DFT results

crystal & symmetry & method & result \\
\hline
C5H6N4OS & C2/c, monoclinic & r²SCAN+rVV10 & nearest neighbours (H–O) 0.98 Å; nearest neighbours (H–N) 1.04 Å; nearest neighbours (C–H) 1.08 Å; nearest neighbours (C–N) 1.31 Å; nearest neighbours (C–S) 1.68 Å \\
PH4At & P4/nmm, tetragonal & r²SCAN shifted to the HSE06 gap + SOC & onset of direct absorption at 1 per μm 3.36 eV; calculated onset above band gap 0.06 eV; onset of direct absorption at 10 per μm 3.71 eV; direct absorption at 589 nm 0.00 per μm; efficiency of an ideal solar cell 0.5 μm thick by direct absorption 1.9 % \\